Simulation summary

Crystal & Symmetry & Case & Theory & Remark & Result \\
\hline
adsorbate-free amorphous HfO2 & - & etch step Cl2(g) → Cl (on 1 Hf and 1 O) + Cl (on 1 Hf) (Cl2 breaking its Cl-Cl bond), 1.19 nm² cell & RPBE//r2SCAN+rVV10 & not checked against measurements; one patch of a glass that a learned potential made & energy of adsorption before the reaction step (negative if bound) -0.16 eV; E(product) − E(separated reactants) -0.29 eV \\
amorphous InGaZnO4 of low density (5.24 g/cm³) & - & Ga atom (bonded to 4 O; 3.57 Å from the defect) at interstitial H (charge -1; as a hydroxyl; nearest metals Ga at 2.4 Å, Zn at 2.5 Å, Ga at 3.1 Å, Ga at 3.6 Å and Zn at 3.6 Å) & LAK on r2SCAN geometries & such values missed their lab check; a learned potential made the glass; it may ionize in a larger cell; metals trap two of the electrons, and in HSE06 such forms are almost never as stable as charge +1; includes a lasting rearrangement of the glass & ⁷¹Ga C_Q 18.8 MHz \\
Zr5Sn3N & P6_3/mcm & r2SCAN structure & PBEsol & - & average Fermi velocity 3.13 ×10⁵ m/s \\
unsupported 8-cation-layer ZrO2 (112) slab cleaved from the tetragonal P42/nmc phase & - & indexed on a 3.6 × 3.6 × 5.2 Å cell, with 3 NH3 taken up on each face per 37 Å² cell & r2SCAN on r2SCAN+rVV10 geometries & not checked against measurements; it may have no barrier to the lower form; only metastable & specific surface energy (mean of both faces, relative to the crystal and free NH3 at 0 K) 0.4 J m-2; E − E_ref (ref.: bulk monoclinic P21/c with isolated NH3 at 0 K) 189.2 meV per cation; energy of adsorption on the initially bare film, per NH3 (negative when energetically favoured) -1.025 eV \\
Ir_6 cluster on the clean TiN(100) surface & - & unreacted with the surface & RPBE & the same calculation in r2SCAN+rVV10 missed its lab check; a larger cell may hold a lower, longer shape & energy of the heaped or upright form less the flat-lying form -1.13 eV \\
isolated Mo adatom on Ta(110) whose top layer contains In at a fraction of 1/4 & - & - & transition-state theory on RPBE with r2SCAN+rVV10's prefactor & not checked against measurements; the added element's arrangement is assumed & surface-diffusion hop rate per path, lowest-barrier direction, 25 °C 2.1e-14 s⁻¹; surface-diffusion hop rate per path, lowest-barrier direction, 100 °C 4.6e-09 s⁻¹; surface-diffusion hop rate per path, lowest-barrier direction, 250 °C 0.0057 s⁻¹; surface-diffusion hop rate per path, lowest-barrier direction, 400 °C 14 s⁻¹ \\
the reaction CCO* → C2* + O* on Ni(111) & - & - & r2SCAN+rVV10//rev-vdW-DF2 & the same calculation in rev-vdW-DF2 missed its lab check & forward activation barrier from the adsorbed reactant 2.19 eV \\
a-SiO2 with OH:Si = 1:6 (Si36O75H6 cell) & - & one N2 molecule, at one cell's bottleneck, in a ring of 10 Si and 10 O atoms, centred 2.31 Å from the nearest atom of the undisturbed glass, closest contact N to O 2.62 Å & rev-vdW-DF2 on r2SCAN+rVV10 geometries & not checked against measurements; the glass is a bond-switching model; the top is approximate, as no saddle converged & permeation activation energy E_P (maximum along the most favorable pathway through the glass, measured from the free gas) 0.50 eV; bottleneck energy of the easiest diffusion path through the glass, relative to the most stable site 0.77 eV \\
methylated amorphous SiO2 with 2.8 Si-CH3/nm² and 1.4 OH/nm² (model of SiOCH) & - & reaction CF3COOH → C2HO2F3(CH3)* (in which the surface's Si-C bond parts, with what it took from the surface in brackets), 1.45 nm² cell & r2SCAN+rVV10 & not checked against measurements; one patch of a glass that a learned potential made; the slab may have a lower form & energy change of reaction from isolated reactants to adsorbed products -1.72 eV \\
gas-phase reaction BMe2Et → BMeEt + Me & - & - & PBE0-D3(BJ) & not checked against measurements & ΔH_diss(298 K) of the bond 420.6 kJ/mol; ΔS(298 K, 1 bar) for the reaction 168 J/(mol K) \\
bare Ru(0001) surface & - & reaction [C5H14NSi]* + Ru(EtCp)(dmpd) → dmpd* + [C5H14NSi]Ru(EtCp)* (Ru(EtCp)(dmpd) = (2,4-dimethylpentadienyl)(ethylcyclopentadienyl)ruthenium) at a full inhibitor layer of (dimethylamino)trimethylsilane (bound by SiMe3(NMe2) → SiC5H14N* + ½ H2; 1.9 per nm²), 1.57 nm² cell & optB88-vdW//r2SCAN+rVV10 & not checked against measurements; from a constrained structure, not a true saddle & apparent activation energy relative to the separated reactants 3.59 eV; surface reaction barrier starting from the adsorbed state 4.43 eV \\
amorphous indium gallium zinc oxide with an atomic ratio of In:Ga:Zn = 2:1:1 & - & Zn atom (bonded to 4 O at 1.95 to 2.14 Å), defect-free, quenched sample 6 & r2SCAN with semicore states & such values missed their lab check; a learned potential made the glass & C_Q(⁶⁷Zn) -14.2 MHz \\
h-BN & P6_3/mmc & C_B, at the measured lattice, charge 0, spin 1/2, about C3v symmetry, nucleus: N with 3 B at 1.44 to 1.45 Å, 3.24 Å from the atom with the most spin & DD-PBE0 on HSE06 geometries & - & ¹⁴N isotropic hyperfine coupling constant 0.74 MHz; nitrogen-14 anisotropic hyperfine parameter (A∥ − a)/2 0.18 MHz; e²Qq/h (¹⁴N) -0.11 MHz; atomic spin population (Voronoi partitioning) 0.005 electrons \\
amorphous Al2O3 with 7.2×10¹⁴ OH/cm² & - & inhibitor layer of 1-octanethiol (bound by OctSH + OH* → C8H17S* + H2O), 1.11 nm² cell & ωB97M-V//r2SCAN+rVV10 & r2SCAN+rVV10 missed its lab check on layers' densities and losses; one patch of a glass that a learned potential made; the full layer is unfavourable at 200 °C and 100 Pa; the slab has a lower form & areal density at saturation (limit: no sites left, or further molecules bound more than 0.7 eV less strongly than the first) 5.4 molecules per nm² \\
periclase (MgO) & - & In_Mg, charge +1, no free-carrier scattering & PBEsol (partly with r2SCAN force constants) + T-matrix and Boltzmann transport & the same calculation in r2SCAN missed its lab check on dopants that give free carriers; the defect's scattering is probably a little low & threshold defect concentration (10% decrease in lattice thermal conductivity κ_lat, 300 K) 2.5e+19 cm^-3; threshold defect concentration (50% decrease in lattice thermal conductivity κ_lat, 300 K) 4.2e+20 cm^-3 \\
single gas-phase pair of neutral Rb and Sr atoms & - & lowest electronic state found, head-on collision, by centre-of-mass energy & scalar-relativistic Hartree-Fock & not checked against measurements & distance of closest approach at 1000 eV 0.634 angstrom; distance of closest approach at 3000 eV 0.4518 angstrom \\
single gas-phase pair of neutral Ru and In atoms & - & lowest electronic state found, spin-unrestricted & scalar-relativistic MP2 & unlike r2SCAN's & net number of unpaired electrons at 1.8 Å 1 \\
gas-phase dissociative ionization e⁻ + HfCp(OH) → HfCp⁺ + OH + 2 e⁻ & - & - & CCSD(T)//ωB97X-D3(BJ) & not checked against measurements; a ground state's spin is unsure & thermodynamic threshold (T = 0 K) 11.81 eV \\
reaction acac* → CH3CCHC(CH3)O* + O* on Si-terminated CoSi2(111) & - & acac: acetylacetonate & rev-vdW-DF2 & this method missed its lab check & forward activation barrier from the adsorbed reactant 0.41 eV \\
CuAu-I GaAlAs2 & - & Cr_i, an ordered alloy, in the growth that favours it most, with chemical potentials relative to the elements of -0.07 eV for Cr & r2SCAN with HSE06 band edges & a lower state may be missing; the defect may not keep this charge in a larger cell; not checked against measurements & E_f(q = -1, E_F = E_VBM) 5.22 eV \\
β-Si3N4 & - & nearest-neighbor V_N–P_Si pair, charge +1, spin 1/2, on the N site with 3 Si at a mean 1.74 Å, about C1 symmetry, nucleus: Si with 3 N at 1.73 to 1.75 Å, 2.96 Å from the atom with the most spin & PBEsol on HSE06 geometries & this charge is never the stable one & atomic spin population (Voronoi partitioning) 0.179 electrons \\
Σ5 (310)[001] symmetric tilt grain boundary in bcc Mo & - & - & RPBE & the same calculation in r2SCAN missed its lab check & σ_GB (grain boundary energy) 1.643 J m-2 \\
wurtzite ZnO & - & V_O, charge 0 & r²SCAN & such values missed their lab check, which had only other elements & initial-state Zn 2p core-level shift (CLS) in binding energy vs. pristine bulk, mean over 4 atoms 1.7 Å from the defect centre 1.03 eV; ΔE_B(Zn 2p) w.r.t. perfect bulk (initial-state approx., 1 atom, 3.3 Å from defect center) 0.03 eV \\
methyl-terminated OSG (SiCOH) with Me/Si = 1.0 (Si22C22O33H66 cell) & - & reaction Si-O + HBr → Si-Br + H-O of one molecule with one Si-O bond, at one 1.65 Å bond picked for a low product, with the attacked Si bonded to 3 O and 1 C, and the leaving O to 2 Si at an angle of 128° to the bond & r2SCAN+rVV10 & the glass is a bond-switching model & zero-point shift in the energy of the molecular precursor state at the bond (free gas and empty glass as reference) 0.05 eV; change in zero-point energy on reaction (from the free molecule and the empty glass) 0.13 eV \\